Simulation summary

HISS predicts that Ca2Zn7In (P-4m2) has a density of states within about 0.4 eV of the Fermi level of 0.368 states/eV per atom. DFT-LDA predicts that Li substituting for Au in L12 AuCu3 (Pm-3m) (1 in 8) has a density of states within about 0.4 eV of the Fermi level of 0.287 states/eV per atom.